Computed values

rev-vdW-DF2 predicts that a 6-atom Pd cluster on CH₃-terminated Si(111), with one CH₃ per top-layer Si atom (most favorable adsorption geometry found, cluster unreacted with the surface) (remark: the same calculation in r2SCAN+rVV10 missed its lab check; may include a change of the surface itself; an atom lies within the surface; includes the cost of raising sunken adatoms to the surface; rests on an intact structure that is metastable against reacting with the surface) has a cluster binding energy per atom vs. separated adatoms on the surface (positive = bound) of -0.85 eV and an energy required to detach a single atom from the cluster onto the bare surface as an isolated adatom of -0.53 eV.
PBEsol predicts that a 6-atom W cluster on α-cristobalite SiO2(101) with 4.9 single silanols per nm² (lowest form found, unreacted with the surface) (remark: the same calculation in r2SCAN+rVV10 missed its lab check; may include a change of the surface itself; rests on an intact structure that is metastable against reacting with the surface) has a cluster binding energy per atom vs. separated adatoms on the surface (positive = bound) of 5.21 eV, an E_form per atom (vs. bulk metal) of 3.44 eV, an E_b/n relative to isolated gas-phase atoms (positive = bound) of 5.71 eV and an energy to split into supported clusters of 3 and 3 atoms of 8.66 eV.
r2SCAN+rVV10 predicts that a 4-atom Ni cluster on θ-TaN(0001), with a full layer of NH in the places of the next N (lowest form found, unreacted with the surface) (remark: this method missed its lab check; a lower flat form between the capping groups may have been missed; rests on an intact structure that is metastable against reacting with the surface; the program warned about an electronic state; the slab's magnetism may be an artefact; a cluster changed between flat and heaped in this method; the flat form may be barely stable, or a saddle; an idealized termination) has a cluster binding energy per atom vs. separated adatoms on the surface (positive = bound) of 0.32 eV, an E_form per atom (vs. bulk metal) of 1.88 eV, an E_b/n relative to isolated gas-phase atoms (positive = bound) of 2.97 eV and an energy to split into supported clusters of 2 and 2 atoms of 2.17 eV.
PBEsol gives Ru(0001)-supported Ti2 cluster (most favorable adsorption geometry found, cluster unreacted with the surface) (remark: the same calculation in r2SCAN+rVV10 missed its lab check) a cluster binding energy per atom vs. separated adatoms on the surface (positive = bound) of -0.07 eV, an energy required to detach a single atom from the cluster onto the bare surface as an isolated adatom of -0.13 eV, an E_form per atom (vs. bulk metal) of -0.85 eV and an E_b/n relative to isolated gas-phase atoms (positive = bound) of 6.67 eV.
PBEsol gives Ta6 cluster adsorbed on clean TaC(100) (most favorable adsorption geometry found, cluster unreacted with the surface) (remark: the same calculation in r2SCAN+rVV10 missed its lab check; a larger cell may hold a lower, longer shape) a cluster binding energy per atom vs. separated adatoms on the surface (positive = bound) of 1.97 eV, an energy required to detach a single atom from the cluster onto the bare surface as an isolated adatom of 2.92 eV, an E_form per atom (vs. bulk metal) of 1.18 eV, an E_b/n relative to isolated gas-phase atoms (positive = bound) of 7.75 eV and an energy to split into supported clusters of 4 and 2 atoms of 2.14 eV.
PBEsol predicts that W2 cluster adsorbed on clean AlN(101̄0) (most favorable adsorption geometry found, cluster unreacted with the surface) (remark: the same calculation in r2SCAN+rVV10 missed its lab check) has a cluster binding energy per atom vs. separated adatoms on the surface (positive = bound) of 1.62 eV, an energy required to detach a single atom from the cluster onto the bare surface as an isolated adatom of 3.24 eV, an E_form per atom (vs. bulk metal) of 3.56 eV and an E_b/n relative to isolated gas-phase atoms (positive = bound) of 5.58 eV.
r2SCAN+rVV10 gives Cu(111)-supported Ag6 cluster (most favorable adsorption geometry found, cluster unreacted with the surface) (remark: this method missed its lab check; a larger cell may hold a lower, longer shape) a cluster binding energy per atom vs. separated adatoms on the surface (positive = bound) of 0.22 eV, an energy required to detach a single atom from the cluster onto the bare surface as an isolated adatom of 0.40 eV, an E_form per atom (vs. bulk metal) of 0.23 eV, an E_b/n relative to isolated gas-phase atoms (positive = bound) of 2.95 eV, an energy to split into supported clusters of 4 and 2 atoms of 0.64 eV and an energy to split into supported clusters of 3 and 3 atoms of 0.74 eV.
PBEsol predicts that a 4-atom iridium nucleus on clean TiN(111) (Ti-terminated) (most favorable adsorption geometry found, cluster unreacted with the surface) (remark: the same calculation in r2SCAN+rVV10 missed its lab check; includes a change of the slab's own moment; a larger cell may hold a lower, longer shape; the program warned about an electronic state; the slab's magnetism may be an artefact) has a cluster binding energy per atom vs. separated adatoms on the surface (positive = bound) of 0.05 eV and an energy required to detach a single atom from the cluster onto the bare surface as an isolated adatom of 0.08 eV.
HSE06+D3(BJ)//r2SCAN+rVV10 predicts that a 4-atom Rh cluster on bare wurtzite ZnO(10-10) (lowest form found, unreacted with the surface) (remark: the same calculation in r2SCAN+rVV10 missed its lab check; its magnetic state differs between methods) has a cluster binding energy per atom vs. separated adatoms on the surface (positive = bound) of 1.08 eV and an E_b/n relative to isolated gas-phase atoms (positive = bound) of 3.07 eV.
rev-vdW-DF2 gives an adsorbed silver cluster of 3 atoms on clean monoclinic HfO₂(1̄11) (most favorable adsorption geometry found, cluster unreacted with the surface) (remark: the same calculation in r2SCAN+rVV10 missed its lab check) a cluster binding energy per atom vs. separated adatoms on the surface (positive = bound) of 0.82 eV, an energy required to detach a single atom from the cluster onto the bare surface as an isolated adatom of 0.66 eV, an E_form per atom (vs. bulk metal) of 1.26 eV and an E_b/n relative to isolated gas-phase atoms (positive = bound) of 1.51 eV.
HSE06+D3(BJ)//r2SCAN+rVV10 predicts that a 6-atom Pd cluster on hydroxylated α-Al₂O₃(0001), with 15.3 bridging OH per nm² (most favorable adsorption geometry found, cluster unreacted with the surface) (remark: the same calculation in r2SCAN+rVV10 missed its lab check; the program warned about an electronic state) has a cluster binding energy per atom vs. separated adatoms on the surface (positive = bound) of 0.89 eV.
PBEsol predicts that a cluster of 2 molybdenum atoms on the tungsten (110) surface with half a monolayer of oxygen ordered (2×1) in threefold hollow sites (putative ground state, reactive adsorption included) (remark: the same calculation in r2SCAN+rVV10 missed its lab check; it reacts with the surface, and a lower structure may well be missing) has a cluster binding energy per atom vs. separated adatoms on the surface (positive = bound) of 1.13 eV, an E_form per atom (vs. bulk metal) of 1.26 eV and an E_b/n relative to isolated gas-phase atoms (positive = bound) of 5.86 eV.